First-principles data

Formula	Case	Theory	Remark	Switching barrier [meV per formula unit]
wurtzite Al0.75Sc0.25N with Ga on 16.7% of the cation sites	(0001) film at +3% biaxial strain, one quasi-random Al28Sc12Ga8N48 cell, lowest unconstrained path found for polarization reversal in 48 formula units	LDA	not checked against measurements	55.6
HfO2:Sn (polar orthorhombic, Pca2_1) with Sn on 3.12% of cation sites and 1.56% of O sites vacant, the vacancies uncompensated	stress-free, one SQS (Hf31SnO63), homogeneous switching, polar layers become spacers and spacers become polar	r2SCAN+rVV10	not checked against measurements; another path to the same state is lower	90.7